Simulation summary

DFT-LDA gives C18H12N4 in No. 2 (2 GPa) an electron effective mass of 0.85 mₑ.
HSE predicts that Cs2H2SSe in No. 2 has an electron effective mass of 0.38 mₑ.
DFT-LDA predicts that Hf2ZrMoO8 in No. 111 has an electron effective mass of 1.74 mₑ.
rev-vdW-DF2 gives TiSnPtS6 in No. 156 (+1.6% biaxial strain parallel to (0001), zero out-of-plane strain) (remark: doubtful: the gap is so narrow that the bands may be inverted) an electron effective mass of 0.92 mₑ.
HSE predicts that Mg2Cu4SiGeS6Se2 in No. 8 (20 GPa) has an electron effective mass of 0.42 mₑ.
r²SCAN predicts that Sc6WO12 in No. 148 (ε_[1-100] = -2%, uniaxial) (remark: doubtful) has an electron effective mass of 4.07 mₑ.
MS2 predicts that Ga3Se2S in No. 156 (biaxially strained by +1.5% in the (0001) plane) has an electron effective mass of 0.21 mₑ.
rSCAN gives Ba3Pb5O8 in No. 107 an electron effective mass of 0.92 mₑ.
WC predicts that CaTl2I4 in C2/m has an electron effective mass of 0.42 mₑ.
GGA-PBEsol predicts that MgCd3SSe3 in No. 156 (biaxially strained by -4.5% in the (0001) plane) has an electron effective mass of 0.10 mₑ.
GGA-PBEsol predicts that Sc2GeO4 in No. 166 (6 GPa) has an electron effective mass of 0.58 mₑ.
HSE12 predicts that AgBiTe in C2/c has an electron effective mass of 0.21 mₑ.
M11-L predicts that β-CuCNS in No. 160 has an electron effective mass of 0.55 mₑ.
DFT-LDA predicts that TlHF2 in No. 166 has an electron effective mass of 0.54 mₑ.
rVV10 gives C4H6N4O3S2 in No. 2 an electron effective mass of 2.69 mₑ.
r²SCAN gives Y2ScNbO7 in Cmcm (remark: doubtful) an electron effective mass of 1.71 mₑ.